r2SCAN gives RbTiIO6 [P312] a rubidium 4p occupation number per atom of 6.0, a Rb 4p-band center vs. VBM (occupied states) of -7.53 eV, a titanium 3d occupation number per atom of 1.9, a Ti 3d-band center vs. VBM (occupied states) of -2.54 eV, an iodine 5p occupation number per atom of 1.4 and an I 5p-band center vs. VBM (occupied states) of -5.58 eV.
r2SCAN predicts that NdMo6Se8 [R-3] has a mean interband ε″ (800–2500 nm) of 3.8.
r2SCAN gives LaRh2Zn4 [P42/mnm] an EFG tensor eigenvalue Vzz for La of -9.12 ×10²¹ V/m², an asymmetry parameter of the electric field gradient at La of 0.68, a La NQCC (absolute value) of 45.5 MHz, a max. NQR freq. (La) of 9.26 MHz, an EFG tensor eigenvalue Vzz for Rh of -9.97 ×10²¹ V/m² and an asymmetry parameter of the electric field gradient at Rh of 0.92.
r2SCAN predicts that trigonal Sc3Ru2Zn [P-3m1, no. 164] has a scandium 3d density of states at the Fermi energy per eV per scandium atom of 0.39, a ruthenium 4d density of states at the Fermi energy per eV per ruthenium atom of 0.25 and a zinc 3d density of states at the Fermi energy per eV per zinc atom of 0.013.
HSE06 predicts that triclinic RbAg2ZnF8 [P-1, no. 2] has a largest absolute integrated magnetization in any Ag atomic sphere of 0.32 μB.
r²SCAN+rVV10 predicts that monoclinic Nb2SiTe4 [P2_1/c, no. 14] has a hull distance of 0.0 meV/atom, a cohesive energy per atom of 4.62 eV per atom, a mass per unit volume of 6.65 g cm⁻³ and a formation energy with SOC of -0.560 eV per atom.
r2SCAN predicts that triclinic K2Ni2ZrS4 [P-1, no. 2] has an EFG tensor eigenvalue Vzz for K of -1.88 ×10²¹ V/m², an asymmetry parameter of the electric field gradient at K of 0.16, a K NQCC (absolute value) of 2.74 MHz, a max. NQR freq. (K) of 1.38 MHz, an EFG tensor eigenvalue Vzz for Ni of 6.52 ×10²¹ V/m² and an asymmetry parameter of the electric field gradient at Ni of 0.07.
r2SCAN predicts that rhombohedral BaPdO3 [R-3m, no. 166] has a r2SCAN band gap before spin-orbit correction of 0.70 eV.
r²SCAN+rVV10 gives Y4SbAsTe2 [P2/m] an interband part of Im ε(ω) at a photon energy of 0.5 eV of 8.5, an interband part of Im ε(ω) at a photon energy of 0.75 eV of 7.0, an interband part of Im ε(ω) at a photon energy of 1 eV of 6.0, an interband part of Im ε(ω) at a photon energy of 1.25 eV of 3.7, an interband part of Im ε(ω) at a photon energy of 1.5 eV of 2.6 and an interband part of Im ε(ω) at a photon energy of 2 eV of 4.2.
r2SCAN predicts that monoclinic K4In2Si8O21 [P2_1/c, no. 14] has a conduction-band density-of-states effective mass of 0.53 m₀, a CB effective density of states at 300 K of 9.7e+18 cm^-3, an energy distance from the lowest conduction band to the next of 0.90 eV, a hole effective mass of 21 m₀, a hole density-of-states effective mass of 14 m₀ and a Nv at 300 K of 1.3e+21 cm^-3.
r2SCAN predicts that trigonal Ti2C [P-3m1, no. 164] has a mean Bader effective charge QB of Ti of 1.05 e and a mean Bader effective charge QB of C of -2.11 e.
r²SCAN+rVV10 predicts that rhombohedral La7RhBr12 [R-3, no. 148] has a ΔEf of -1.9 eV per atom.